Calculated properties

* monoclinic ZrO2, Be_Zr center, charge -1, spin 1/2, about C1 symmetry, nucleus: Zr with 7 O at 2.03 to 2.29 Å, 4.25 Å from the atom with the most spin: r2SCAN on HSE06 geometries (remark: this charge is never the stable one) ⁹¹Zr nuclear quadrupole coupling constant (NQCC) 24.7 MHz, local spin population from Voronoi analysis 0.008 electrons